## trigonal Cs₂ZrF₆ [P3̄m1, no. 164]
revPBE results
remark: doubtful
hole effective mass m_h* harmonically averaged over directions: 2.703 m₀

## hexagonal CdPbPF [P6̄m2, no. 187]
DFT (LDA) results
average volume per atom: 25.2 Å3/atom